Calculated properties

At the RPBE//rev-vdW-DF2 level, the reaction Mo(NH)(CO)2* → MoN(CO)2* + H* on Mo/N-terminated β-Mo2N(001) shows an activation barrier relative to the adsorbed reactant of 1.01 eV. At the DFT-LDA level, a bilayer of H-WSTe (S-W-Te from the bottom) on WSe2 midway between AbA BcB and AbA CaC stacking (sites lettered from the bottom, anions in capitals, strained to a common lattice) (remark: not checked against measurements) shows a total energy referenced to the AbA BcB-stacked structure of 25.65 meV per unit cell, an interlayer distance between facing atomic planes of 3.084 Å and an electrostatic potential difference (vacuum above minus vacuum below) of 1305.4 mV. According to HSE06 on r2SCAN geometries, an In atom (bonded to 5 O at 2.08 to 2.29 Å) in amorphous In2O3 (defect-free, quenched sample 1) (remark: such values missed their lab check, which had only other elements; a learned potential made the glass; the sign means little, as η is near 1) has a ¹¹⁵In NQCC (C_Q) of 115 MHz. According to rev-vdW-DF2//r2SCAN+rVV10, the HF/amorphous Al2O3 adsorption system with a bare substrate (coverage 0.90 per nm², reacted: split into F (on Al) and H (on O), 1 F-H bond opened) (remark: not checked against measurements; one small patch, and a learned potential made the glass; other products may be lower) has a reactive adsorption energy E_ads vs. gas-phase adsorbate (more negative = stronger binding) of -2.43 eV.